{"formula": "IrSbP", "sg": "#61", "xc": "r²SCAN", "calculated VBM–CBM gap [eV]": 0.91}
{"formula": "Dy2MgS4", "sg": "#12", "xc": "HSE06", "remark": "4f levels left out", "calculated VBM–CBM gap [eV]": 1.57, "experimental value": "Dy2MgS4 (monoclinic): band gap 2.38 eV (single crystal)"}
{"formula": "Ba2NiAlN3", "sg": "P21/c", "xc": "r2SCAN+rVV10", "calculated VBM–CBM gap [eV]": 1.17}
{"formula": "CsGe", "sg": "#218", "xc": "HSE06", "calculated VBM–CBM gap [eV]": 1.95}
{"formula": "AlAsS3", "sg": "C2/m", "xc": "HSE06", "calculated VBM–CBM gap [eV]": 2.00}
{"formula": "Na4CaCd3Zr2O10", "sg": "#2", "xc": "PBE0", "calculated VBM–CBM gap [eV]": 4.80}
{"formula": "BeSi2O5", "sg": "#12", "xc": "HSE06", "calculated VBM–CBM gap [eV]": 7.40}
{"formula": "CoRhAs", "sg": "#62", "xc": "PBEsol", "calculated VBM–CBM gap [eV]": 0.00}
{"formula": "Ni2Ir2S5", "sg": "#60", "xc": "r2SCAN+rVV10", "calculated VBM–CBM gap [eV]": 0.31}
{"formula": "Rb2CdOF2", "sg": "#71", "xc": "r²SCAN", "calculated VBM–CBM gap [eV]": 1.64}
{"formula": "Mg2NbN3", "sg": "#87", "xc": "DD-r2SCANH with spin-orbit coupling", "calculated VBM–CBM gap [eV]": 4.19}
{"formula": "Zr8CoPd8Pb7Bi", "sg": "R3m", "xc": "r²SCAN", "calculated VBM–CBM gap [eV]": 0.00}
{"formula": "Ba2SrGe2", "sg": "#148", "xc": "r²SCAN", "calculated VBM–CBM gap [eV]": 0.00}
{"formula": "Mn(SH)Br", "sg": "#156", "xc": "r2SCAN+rVV10", "calculated VBM–CBM gap [eV]": 2.52}
{"formula": "SbB2O3F3", "sg": "#1", "xc": "HSE06", "calculated VBM–CBM gap [eV]": 6.54}
{"formula": "YGa4N5", "sg": "#31", "xc": "r²SCAN", "calculated VBM–CBM gap [eV]": 1.21}